DFT results

| compound | system | functional | remark | r_min(Mg-Mg) within the cluster [Å] | min. distance to a surface oxygen atom [Å] | Bader net charge on the supported cluster (positive = electron-deficient) [e] | net Hirshfeld spin moment of the cluster [μ_B] | E_adh (vs. isolated cluster at its as-adsorbed geometry, positive if bound) [eV] |
|---|---|---|---|---|---|---|---|---|
| a 6-atom Mg cluster on hydroxylated monoclinic HfO2(-111), with 2.3 terminal OH and 2.3 bridging OH per nm² | lowest flat-lying form | r2SCAN+rVV10 | the flat form isn't level | 2.89 | 1.98 | 3.39 | 0.4 | 5.19 |